Simulation summary

DFT (r2SCAN) predicts that rhombohedral AsB3Ga2N4 in R3m, rhombohedral (+2.4% biaxial strain in the (0001) plane) has a computed Eg of 0.00 eV. DFT-LDA gives Sr2TiIrO6 in P4/mmm a computed Eg of 0.00 eV.